DFT results

- bare Ru(0001), trimethylaluminium adsorbed on a full inhibitor layer of (dimethylamino)trimethylsilane (bound by SiMe3(NMe2) → SiC5H14N* + ½ H2; 1.9 per nm²), less one molecule per cell,, 1.57 nm² cell: rev-vdW-DF2//r2SCAN+rVV10 (remark: not checked against measurements) molecular adsorption energy (negative if bound) -1.54 eV
- a-Si3N4 with 4.3 NH2/nm² and 4.3 NH/nm², MoCl5 adsorbed on a full inhibitor layer of pivalic acid (bound by tBuCOOH + NH2* → C5H9O2* + NH3; 3.4 per nm²), less one molecule per cell,, A = 1.16 nm² per cell: r2SCAN+rVV10 (remark: not checked against measurements; one patch of a glass that a learned potential made; the slab has a lower form) molecular adsorption energy (negative if bound) -1.14 eV
- pristine W(110), MoCl5 adsorbed on a full inhibitor layer of iodoethane (bound by EtI → C2H4* + I* + ½ H2; 2.7 per nm²), less one molecule per cell,, A = 1.48 nm² per cell: optB88-vdW//r2SCAN+rVV10 (remark: not checked against measurements; the inhibitors move aside, over an unknown barrier; the reference layer relaxed to a lower form) molecular adsorption energy (negative if bound) -5.43 eV
- methylated amorphous SiO2 (a model of SiOCH), with 2.8 Si-CH3 and 1.4 OH per nm², carrying the product of C-H* + RuO4 → C-(RuO4·H)*, H2 adsorbed, 1.45 nm² cell: HSE06-D3(BJ)//r2SCAN+rVV10 (remark: not checked against measurements; one patch of a glass that a learned potential made; the slab may have a lower form) molecular adsorption energy (negative if bound) -0.09 eV
- pristine Mo(110), (diethylamino)trimethylsilane adsorbed, A = 1.12 nm² per cell: RPBE//r2SCAN+rVV10 (remark: not checked against measurements) molecular adsorption energy (negative if bound) 0.94 eV
- amorphous HfO2 with 6.7×10¹⁴ OH/cm², MoCl5 adsorbed on a full inhibitor layer of ethanol (bound by EtOH + OH* → C2H5O* + H2O; 5.9 per nm²), A = 1.19 nm² per cell: rev-vdW-DF2//r2SCAN+rVV10 (remark: not checked against measurements; one patch of a glass that a learned potential made) molecular adsorption energy (negative if bound) -0.62 eV
- bare TiN(100), bis(cyclopentadienyl)ruthenium adsorbed, 1.16 nm² cell: rev-vdW-DF2//r2SCAN+rVV10 (remark: not checked against measurements) molecular adsorption energy (negative if bound) -0.61 eV
- amorphous TiO2 with 4.1×10¹⁴ OH/cm², HfCl4 adsorbed on a full inhibitor layer of (dimethylamino)trimethylsilane (bound by SiMe3(NMe2) + H* → SiC3H9* + C2H7N; 3.4 per nm²), less one molecule per cell,, A = 1.46 nm² per cell: HSE06-D3(BJ)//r2SCAN+rVV10 (remark: not checked against measurements; includes a rearrangement of the surface; one patch of a glass that a learned potential made) molecular adsorption energy (negative if bound) -1.93 eV
- pristine Cu(111), tricarbonyl(trimethylenemethane)ruthenium adsorbed on a full inhibitor layer of 1,3-dimethylimidazol-2-ylidene (bound by IMe → C5H7N2* + ½ H2; 3.4 per nm²), less one molecule per cell,, A = 1.48 nm² per cell: rev-vdW-DF2//r2SCAN+rVV10 (remark: not checked against measurements) molecular adsorption energy (negative if bound) -0.42 eV
- amorphous Al2O3 with 7.2×10¹⁴ OH/cm², (dimethylamino)trimethylsilane adsorbed, A = 1.11 nm² per cell: HSE06-D3(BJ)//r2SCAN+rVV10 (remark: not checked against measurements; one patch of a glass that a learned potential made; the slab has a lower form) molecular adsorption energy (negative if bound) -1.15 eV
- a-WO3 with 4.1 OH/nm² (W native oxide model), tetraisopropoxohafnium adsorbed, A = 1.46 nm² per cell: rev-vdW-DF2//r2SCAN+rVV10 (remark: not checked against measurements; one patch of a glass that a learned potential made) molecular adsorption energy (negative if bound) -1.96 eV